DFT results

Q: What does DFT (r2SCAN) give for YMg2Zn2 [I4/mmm]?
A: The unscreened plasma energy of free electrons is 6.23 eV, the least unscreened plasma energy over polarisations is 5.55 eV, the lowest plasmon is 12.22 eV, the plasmonic quality −ε1/ε2 at 633 nm is 0.85, the sunlight absorbed by an opaque piece is 31 % and the daylight through a 10 nm film is 34 %.

Task: estimate the DFT (r2SCAN) result for Al1 Ca4 Sn3 [I4/mcm].
Answer: unscreened plasma energy of free electrons 2.38 eV, least unscreened plasma energy over polarisations 1.18 eV, lowest plasmon 12.21 eV, sunlight absorbed by an opaque piece 50 %, daylight through a 10 nm film 21 % and width of hyperbolic range 0.33 eV